{"compound": "alpha-Al2O3", "space_group": "R-3c, rhombohedral", "system": "Pd replacing Al, net spin 1 μB at charge 0 and 2 μB at charge -1", "method": "HISS", "ΔQ (0/-1) [amu^½ Å]": 1.69, "maximum ionic displacement between the 0 and -1 charge states [Å]": 0.14}
{"compound": "β-Ga2O3", "system": "N at an interstitial site, net spin 1 μB at charge +2 and 2 μB at charge +1, in a metastable form at charge +2", "method": "DD-r2SCAN", "ΔQ (+2/+1) [amu^½ Å]": 5.70, "maximum ionic displacement between the +2 and +1 charge states [Å]": 0.59}
{"compound": "4H-SiC", "system": "Ir at an interstitial site, net spin 1 μB at charge 0 and 0 μB at charge -1", "method": "HISS", "ΔQ (0/-1) [amu^½ Å]": 3.20, "maximum ionic displacement between the 0 and -1 charge states [Å]": 0.27}
{"compound": "wurtzite GaN", "space_group": "P63mc", "system": "F on N's site, net spin 0 μB at charge +2 and 1 μB at charge +1", "method": "HSE06", "remark": "one charge is never the lowest (negative U)", "ΔQ (+2/+1) [amu^½ Å]": 3.25, "maximum ionic displacement between the +2 and +1 charge states [Å]": 0.63}
{"compound": "diamond cubic Si", "space_group": "Fd-3m, cubic", "system": "As at an interstitial site, net spin 0 μB at charge +3 and 1 μB at charge +2", "method": "DD-r2SCAN", "remark": "the same atoms are lower as another defect; it has rearranged away from the named sites; one charge is never the lowest (negative U)", "ΔQ (+3/+2) [amu^½ Å]": 6.25, "maximum ionic displacement between the +3 and +2 charge states [Å]": 0.72}
{"compound": "α-quartz SiO2", "space_group": "P3_221, trigonal", "system": "Os replacing Si, net spin 2 μB at charge +2 and 1 μB at charge +1", "method": "r2SCAN", "remark": "the spin is unsure", "ΔQ (+2/+1) [amu^½ Å]": 3.57, "maximum ionic displacement between the +2 and +1 charge states [Å]": 0.39}
{"compound": "O vacancy near the interface of HfO2/SiO2 on Si(110)", "system": "0.6 Å into the amorphous SiO2 from interface 2, the first interface of SiO2 with HfO2, at a site bonded to 2 Hf + 1 Si", "method": "HSE06", "remark": "one site in one model; one charge is only metastable; not converged with the cell's size; this method missed its lab check; includes rebonding", "ΔQ (+2/+1) [amu^½ Å]": 11.0}
{"compound": "monoclinic ZrO2", "space_group": "P21/c", "system": "Ru on Zr's site, net spin 1 μB at charge -1 and 0 μB at charge -2", "method": "r2SCAN", "ΔQ (-1/-2) [amu^½ Å]": 2.19, "maximum ionic displacement between the -1 and -2 charge states [Å]": 0.17}
{"compound": "zincblende InP", "system": "Ir replacing In, net spin 2 μB at charge 0 and 3 μB at charge -1", "method": "r2SCAN", "remark": "the spin is unsure", "ΔQ (0/-1) [amu^½ Å]": 2.29, "maximum ionic displacement between the 0 and -1 charge states [Å]": 0.09}
{"compound": "CuAu-I ordered InGaAs2", "system": "In-on-As antisite defect, net spin 1 μB at charge +1 and 0 μB at charge 0", "method": "r2SCAN", "ΔQ (+1/0) [amu^½ Å]": 4.09, "maximum ionic displacement between the +1 and 0 charge states [Å]": 0.19}
{"compound": "oxygen vacancy (V_O) close to the interface between amorphous HfO2 and amorphous In3GaZn2O8", "system": "0.7 Å into the amorphous In3GaZn2O8 from interface 2, at a site bonded to 1 Hf + 3 In", "method": "HSE06", "remark": "one site in one model; one charge is only metastable; the glass itself may hold the carrier; not converged with the cell's size; a lower structure may be missing; this method missed its lab check; includes rebonding", "ΔQ (+2/0) [amu^½ Å]": 15.1}
{"compound": "HfZrO4", "space_group": "Pc, monoclinic", "system": "W replacing Hf, net spin 1 μB at charge -3 and 0 μB at charge -4", "method": "HSE06", "ΔQ (-3/-4) [amu^½ Å]": 7.41, "maximum ionic displacement between the -3 and -4 charge states [Å]": 0.47}
{"compound": "H interstitial near the amorphous Al2O3/amorphous In3GaZn2O8 interface", "system": "6.8 Å into the amorphous In3GaZn2O8 from interface 2, bonded to 1 O at charge +1, bonded to 1 In + 1 Zn at charge -1", "method": "HSE06", "remark": "one site in one model; one charge is only metastable; this method missed its lab check; includes rebonding", "ΔQ (+1/-1) [amu^½ Å]": 9.2}
{"compound": "monoclinic HfO2", "system": "Se replacing O, on the O site with 3 Hf neighbours at a mean 2.08 Å, net spin 1 μB at charge +1 and 0 μB at charge 0", "method": "r2SCAN", "remark": "it has rearranged away from the named sites; one charge is never the lowest (negative U)", "ΔQ (+1/0) [amu^½ Å]": 3.02, "maximum ionic displacement between the +1 and 0 charge states [Å]": 0.24}
{"compound": "InGaZnO4", "space_group": "P2/m, monoclinic", "system": "Ir replacing Ga, with its cations ordered, net spin 1 μB at charge +3 and 0 μB at charge +2", "method": "r2SCAN", "remark": "one charge would lose its carrier to a band", "ΔQ (+3/+2) [amu^½ Å]": 1.82, "maximum ionic displacement between the +3 and +2 charge states [Å]": 0.07}
{"compound": "hexagonal La2O3", "space_group": "P-3m1", "system": "vacancy of La, net spin 1 μB at charge 0 and 0 μB at charge -1, in a metastable form at charge 0", "method": "DD-r2SCAN", "remark": "the same atoms are lower as another defect", "ΔQ (0/-1) [amu^½ Å]": 3.78, "maximum ionic displacement between the 0 and -1 charge states [Å]": 0.28}
{"compound": "zincblende SiGe", "system": "Si self-interstitial, an ordered alloy, net spin 1 μB at charge +1 and 0 μB at charge 0", "method": "HSE06", "remark": "one charge is never the lowest (negative U)", "ΔQ (+1/0) [amu^½ Å]": 5.11, "maximum ionic displacement between the +1 and 0 charge states [Å]": 0.67}
{"compound": "wurtzite AlN", "space_group": "P63mc", "system": "N on Al's site, net spin 1 μB at charge +1 and 0 μB at charge 0", "method": "HISS", "ΔQ (+1/0) [amu^½ Å]": 1.80, "maximum ionic displacement between the +1 and 0 charge states [Å]": 0.40}
{"compound": "beta-Si3N4", "system": "S replacing N, on the N site with 3 Si neighbours at a mean 1.74 Å, net spin 1 μB at charge -2 and 0 μB at charge -3, in a metastable form at charge -3", "method": "r2SCAN", "remark": "it has rearranged away from the named sites; one charge is never the lowest (negative U)", "ΔQ (-2/-3) [amu^½ Å]": 2.56, "maximum ionic displacement between the -2 and -3 charge states [Å]": 0.26}
{"compound": "diamond-cubic Ge", "system": "substitutional Hg atom, net spin 1 μB at charge -1 and 0 μB at charge -2", "method": "HISS", "ΔQ (-1/-2) [amu^½ Å]": 1.90, "maximum ionic displacement between the -1 and -2 charge states [Å]": 0.07}
{"compound": "H interstitial near the amorphous HfO2/amorphous InGa3Zn2O8 interface", "system": "0.6 Å into the amorphous InGa3Zn2O8 from interface 2, bonded to 1 O at charge +1, bonded to 1 Ga + 1 Hf at charge -1", "method": "HSE06", "remark": "one site in one model; one charge is only metastable; the glass itself may hold the carrier; this method missed its lab check; includes rebonding", "ΔQ (+1/-1) [amu^½ Å]": 15.3}
{"compound": "zincblende GaP", "system": "defect pair of O replacing P and Zn replacing Ga, net spin 0 μB at charge 0 and 1 μB at charge -1", "method": "HSE06", "remark": "one charge is never the lowest (negative U)", "ΔQ (0/-1) [amu^½ Å]": 7.05, "maximum ionic displacement between the 0 and -1 charge states [Å]": 0.69}
{"compound": "threefold-coordinated Si atom with three O neighbors and a dangling bond in the vicinity of the nitrided-SiO2/Si(110) interface", "system": "6.1 Å into the amorphous SiO2 from interface 1", "method": "HSE06", "remark": "one site in one model; this method missed its lab check", "ΔQ (+1/0) [amu^½ Å]": 3.6}
{"compound": "bixbyite In2O3", "space_group": "Ia-3, cubic", "system": "O self-interstitial, net spin 1 μB at charge +1 and 0 μB at charge 0", "method": "DD-r2SCAN", "ΔQ (+1/0) [amu^½ Å]": 2.92, "maximum ionic displacement between the +1 and 0 charge states [Å]": 0.26}
{"compound": "interstitial H near the interface of Si0.5Ge0.5 strained to Si(001)", "system": "8.1 Å into the Si0.5Ge0.5 from interface 1, bonded to 1 Ge + 1 Si at charge +1, bonded to 1 Si at charge -1", "method": "HSE06", "remark": "one site in one model; this method missed its lab check; includes rebonding", "ΔQ (+1/-1) [amu^½ Å]": 7.4}
{"compound": "H interstitial near the amorphous ZrO2/amorphous Al2O3 interface", "system": "0.6 Å into the amorphous Al2O3 from interface 1, bonded to 1 O at charge +1, bonded to 1 Al + 1 Zr at charge -1", "method": "HSE06", "remark": "one site in one model; this method missed its lab check; includes rebonding", "ΔQ (+1/-1) [amu^½ Å]": 7.0}
{"compound": "single O vacancy in the near-interface region of an amorphous Al2O3/(-201)-oriented β-Ga2O3 structure", "system": "0.8 Å into the β-Ga2O3 from interface 2, at a site bonded to 3 Ga", "method": "HSE06", "remark": "one site in one model; includes a wider rearrangement of the stack; this method missed its lab check; includes rebonding", "ΔQ (+2/0) [amu^½ Å]": 14.9}